DFT results

[r²SCAN+rVV10] HBr-adsorbed a-InGaZnO4 (12.0 HBr/nm², initially bare surface), 1.16 nm² cell (remark: a rebuilt layer, which a real surface needn't reach; from a provisional projection; one patch of a glass that a learned potential made): bond-averaged H-O ICOHP for added H atoms with O coordination number 1 = -8.89 eV, ICOBI-derived mean bond order of H–O bonds formed by added H having 1 O in the first coordination shell = 0.72
[RPBE] atomic F adsorbed on the clean ZrN(100) surface, coverage 0.73 per nm² (remark: the same calculation in r2SCAN+rVV10 missed its lab check; the program warned about an electronic state): adsorption energy (negative if bound) = -5.77 eV, E_ad referenced to 0.5 F2 = -4.79 eV
[PBEsol on HSE06 geometries] 4H-SiC (space group P63mc), Cr on Si's site, 4H polytype, charge -2, spin 2, on the quasi-cubic site of Si, about C3v symmetry, nucleus: Si with 4 C at 1.81 to 1.90 Å, 3.08 Å from the atom with the most spin, mean of 6 alike: Voronoi spin population of the atom = 0.043 electrons
[DFT-r2SCAN] m-hafnia, Os replacing Hf, net spin 2 μB at charge +2 and 3 μB at charge +1 (remark: a lower electronic state was found; the host also self-traps holes; such energies were too low in their lab check): vertical hole photoionization energy of the defect in charge state +2 = 2.38 eV